1. NH3 + O → NH2 + OH reaction with all species adsorbed on N/Ti-terminated TiN(100): rev-vdW-DF2 (remark: this method missed its lab check; a lower minimum lies just before the saddle; no saddle was found on the path; the top lies below the separated reactants or products) activation energy along the proposed path, from separately adsorbed reactants 0.06 eV
2. the reaction Mo(C6H6)* → Mo* + C6H6* on Mo(321): optB88-vdW//rev-vdW-DF2 (remark: the same calculation in rev-vdW-DF2 missed its lab check; the barrier may be far too high, as the path may not begin at the reactant's lowest pose; DFT didn't follow the whole path) activation barrier relative to the adsorbed reactant 1.01 eV
3. amorphous form of InGaZnO4, O atom (bonded to 1 In, 1 Ga and 1 Zn at 1.89 to 2.12 Å), no defects, quench #1: r²SCAN with semicore states (remark: such values missed their lab check; a learned potential made the glass) nuclear quadrupole coupling constant C_Q of ¹⁷O -3.05 MHz
4. ZnO (wurtzite), Li content 4.17% and Ga content 4.17% of cation sites, zero external stress, random alloy modelled by one Zn44Li2Ga2O48 SQS, no domain walls: r²SCAN (remark: not checked against measurements) C11 203 GPa, C12 121 GPa, C13 105 GPa, C33 211 GPa, C44 38 GPa
5. the gas-phase ion-pair formation e⁻ + Te(NCO)2 → Te(NCO)⁺ + NCO⁻ + e⁻: ωB97M-V//ωB97X-D3(BJ) (remark: not checked against measurements) thermochemical threshold at 0 K 7.71 eV
6. Ru(CH2CHCH) adsorbed on Ru(0001): rev-vdW-DF2 (remark: this method missed its lab check) formation energy relative to Ru(s), CH4(g) and H2(g) 3.40 eV
7. polar orthorhombic (Pca21) ZrO2 with Be on 3.12% of the cation sites and compensating vacancies on 1.56% of the O sites, stress-free, one quasi-random Zr31BeO63 cell, single domain, axis 1 the long one and 3 along the polarization as counted from fluorite: r²SCAN+rVV10 clamped-ion e33 0.63 C m⁻², relaxed-ion minus clamped-ion piezoelectric constant e33 -2.76 C m⁻², elastic stiffness coefficient C33, clamped-ion contribution 421 GPa
8. hydroxylated α-cristobalite SiO2(101) (4.9 single silanols/nm²), reaction OH* + BuSH → SBu* + H2O (BuSH = butanethiol), supercell area of 1.63 nm²: ωB97M-V//r²SCAN+rVV10 (remark: not checked against measurements) reaction energy from the separated reactants to the separated products 0.28 eV
9. hydrogen-covered silicon (110) surface, reaction Si3H8(g) + H* → Si2H5* + SiH4(g) (exchange with a surface group; the molecule's Si atom gives one of its own H atoms to the leaving group, and takes the surface's) at a surface Si atom, surface supercell of 1.25 nm²: RPBE//r²SCAN+rVV10 (remark: not checked against measurements) E_a (relative to the adsorbed state) 1.74 eV, apparent activation energy (TS relative to the separated reactants) 1.95 eV, reverse reaction barrier relative to the adsorbed product state 1.65 eV, energetic span δE, max(E_j − E_i) with state j after state i, desorption included 1.95 eV
10. SiH2I2(ads) → SiH2I(ads) + I(ads) on Si-terminated NbSi2(10-12): optB88-vdW//rev-vdW-DF2 (remark: not checked against measurements; an adsorbate has partly split; a bond is so stretched that an adsorbate may be little more than its pieces) reaction energy with each species adsorbed separately -0.69 eV
11. monoclinic Ge2 Re1 (C2/m, no. 12), r2SCAN-relaxed structure, b < c < a: LAK + Boltzmann transport with a constant mean free path (remark: the same calculation in r2SCAN missed its lab check; a component's sign depends on the scattering that is assumed; so anisotropic that a polycrystal's value can lie far from the mean) ordinary R_H at 295 K (low-field limit, directional average, negative if electron-like) 1.34 ×10⁻¹⁰ m³/C
12. C segregated at the Σ9 (221)[1-10] symmetric tilt grain boundary in fcc Cu, A = 0.77 nm² per solute: r²SCAN (remark: only its sign was checked against measurements) Rice-Wang strengthening energy per solute atom (positive = strengthening, negative = embrittling), solute in its most stable site on either fracture surface 0.23 eV, ΔW_sep per unit area with the solute on its preferred fracture surface, at the most stable site 0.05 J m⁻²
13. lone rhodium adatom at an A step on Rh(111) whose edge has antimony in every second site: RPBE (remark: the same calculation in r2SCAN+rVV10 missed its lab check on metal adatoms; the adatom is metastable, as it's lower once it enters or rearranges the surface; the added element's arrangement is assumed) E_ads at the step foot (vs. free atom, negative = bound) -4.496 eV
14. amorphous In-Zn-O with In:Zn = 1:5, Zn atom (bonded to 3 O; to 4 O without the defect; 2.75 Å from the defect) at an O vacancy holding one H (charge -1; as H on metal; the missing O was bonded to 4 Zn; nearest metals Zn at 1.8 Å, Zn at 1.9 Å, Zn at 2.1 Å, Zn at 2.7 Å and Zn at 3.1 Å): r²SCAN (remark: such values missed their lab check; a learned potential made the glass; it may ionize in a larger cell; metals trap two of the electrons, and in HSE06 such forms are almost never as stable as charge +1) ⁶⁷Zn quadrupolar coupling constant C_Q 53.3 MHz, asymmetry parameter of the nuclear quadrupole interaction 0.28
15. CH4 precursor or reactant on a fluorinated α-Al2O3(0001) surface with 15.3 bridging fluorine atoms per nm², undissociated, 0.73 molecules/nm²: r²SCAN+rVV10 shortest non-bonded adsorbate C to surface F distance 3.17 Å, maximum adsorption-induced C–H bond length change 0.001 Å
16. monoclinic HfO2 (P21/c, no. 14), Hf vacancy, total magnetization (μB): 1 for q = -1, 0 for q = -2, metastable minimum for q = -1: HSE (remark: one charge is never the lowest (negative U); the host also self-traps holes; such energies were too low in their lab check) vertical emission energy for recombination of a valence band hole with the defect in charge state -2 0.51 eV, vertical photoionization energy for hole emission from charge state -1 3.65 eV
17. aqueous Si-O scission with H2O2 as the etching species (no O-O cleavage, Si(OH)F2-OSiH3 cluster for SiO2), associative pathway, 3 additional explicit waters, etchant concentration 1 mol/L: PBE0-D3(BJ)/SMD//B3LYP-D4 (remark: this method missed its lab check) free energy of activation ΔG_act (25 °C, max. rise from reactants or any prior minimum) 71.9 kJ/mol, log₁₀(k_TST/s⁻¹) per bond (25 °C, [etchant] = 1 M) 0.2
18. tetragonal (P42/nmc) ZrO2 with Y on 6.25% of the cation sites and Ta on 6.25% of the cation sites, stress-free, one quasi-random Zr28Y2Ta2O64 cell: r²SCAN+rVV10 effective number of nearest neighbors of O 3.2, average bond length of O 2.146 Å
19. (0001) surface of β-Si3N4 bearing 6.0 NH2 and 6.0 NH per square nanometer, band of the antisymmetric N-H stretch of NH2 bonded to Si (2 modes per cell) at the reacting site after the step N-H* + Hf(NEtMe)4 → N-Hf(NEtMe)3* + HNEtMe, simulation cell of 1.5 nm²: r²SCAN+rVV10 (remark: not checked against measurements; the product may have lower forms) per-cell infrared absorption intensity for light polarized normal to the surface 0.3 km/mol
20. orthorhombic Ni2 Si1 (Pnma, no. 62), Ni-rich by 0.2 at.%: PBEsol + dilute-defect thermodynamics (remark: the same calculation in r2SCAN missed its lab check on diffusion in compounds) Q_eff for Ni vacancy-mediated diffusion, ∥ b, 300 °C (E_f + E_m) 2.24 eV, Q_eff for Si vacancy-mediated diffusion, ∥ b, 300 °C (E_f + E_m) 2.51 eV, E_a = E_f + E_m for diffusion along [010] mediated by Ni antisite-vacancy pairs at 300 °C, effective value 1.64 eV, E_a = E_f + E_m for diffusion along [010] mediated by Si antisite-vacancy pairs at 300 °C, effective value 5.57 eV, Q_eff for Ni interstitial-mediated diffusion, ∥ b, 300 °C (E_f + E_m) 3.35 eV, Q_eff for Si interstitial-mediated diffusion, ∥ b, 300 °C (E_f + E_m) 5.69 eV
21. Ni-site Ti at the (011) twin boundary in NiSi (MnP structure type), A = 0.66 nm² per solute: r²SCAN (remark: not checked against measurements) lowest segregation energy, referenced to a substitutional site in bulk NiSi (negative values favour segregation) -0.38 eV
22. substitutional hydrogen on an oxygen site, H_O, in amorphous indium gallium zinc oxide (In:Ga:Zn = 5:1:6), charge: +1, H–Zn bond: 1.64 Å, H–In bond: 1.93 Å, nearest O to H: 2.60 Å: r²SCAN (remark: a learned potential made the glass; this method's wavenumbers just missed their lab check) largest harmonic wavenumber of the hydrogen vibrations 1617 cm-1, net Bader charge of H -0.46 e
23. the aqueous cleavage of the Ge-H bond of GeF3-H by HF2⁻, 3 further explicit waters, etchant at 1 mol/L, associative path: LC-ωPBE-D3(BJ)/SMD//B3LYP-D4 (remark: this method missed its lab check; no saddle was found, so a constrained structure stands in for it; in ωB97M-V/SMD it lies below a neighboring minimum, so is no barrier from that side) G(TS1) − G(separated reactants) for Ge–F formation at 25 °C 34.2 kJ/mol
24. single gas-phase pair of neutral Tl atoms, zero of energy at infinitely separated atoms, lowest electronic state obtained: scalar-relativistic Hartree-Fock (remark: not checked against measurements) interaction energy at a separation of 0.45 Å 8462.2 eV, interaction energy at a separation of 0.5 Å 5918.5 eV, interaction energy at a separation of 0.6 Å 3156.8 eV, interaction energy at a separation of 0.7 Å 1810.5 eV, interaction energy at a separation of 0.8 Å 1079.2 eV, interaction energy at a separation of 0.9 Å 665.4 eV